* Sr2SnO4 (Cmce, #64): mBEEF mean atomic volume 15.1 A^3/atom
* In2AlN3 (P-3m1, #164): PET-OMat-S (machine-learned potential) mean atomic volume 11.5 A^3/atom